Simulation summary

MgRh<sub>2</sub>Sb(110) (Fm-3m) | r²SCAN | surface energy σ 0.78 J/m²
Ag2BeSnTe4 (I-42m) | r²SCAN+rVV10 | formation energy per atom -0.18 eV per atom
Mg<sub>2</sub>N<sub>2</sub>Sr (P-3m1) | r²SCAN | G-modulus 78 GPa | E-modulus 186 GPa
Dy<sub>4</sub>InNi (F-43m) | r²SCAN | volumetric mass density 8.92 g/cc | decomposition energy (negative if stable) 8 meV atom⁻¹ | density of states at the Fermi level 0.96 per eV per atom
AgBiCa(10-12) (P6<sub>3</sub>mc) | r²SCAN | surface energy σ 0.65 J/m²
Cu<sub>3</sub>Nb<sub>2</sub>O<sub>8</sub> (P-1) | r²SCAN+U | magnetic moment per atom 0.00 μB per atom
Y3Cu (Pnma) | r²SCAN | formation energy per atom -0.11 eV per atom
defect zinc blende P<sub>4</sub>Si<sub>3</sub> | r²SCAN | magnetic moment per atom 0.00 μB per atom
AlCu<sub>2</sub>GaSe<sub>4</sub> (I-4) | the RPA on formation and cohesion (on r²SCAN's orbitals) | cohesive energy in the random-phase approximation 3.48 eV per atom | ΔE<sub>f</sub>^RPA -0.738 eV per atom
ScRuGe (P-62m) | r²SCAN+rVV10 | volumetric mass density 7.58 g/cc | decomposition energy (negative if stable) -124 meV atom⁻¹ | cohesive energy 5.85 eV per atom | density of states at the Fermi level 0.27 per eV per atom
Ag2Ga2TeS3 (C2) | r²SCAN | magnetic moment per atom 0.00 μB per atom
Be<sub>2</sub>SeTe (I-42d) | HSE06 | theoretical direct gap E<sub>g</sub>^dir 2.95 eV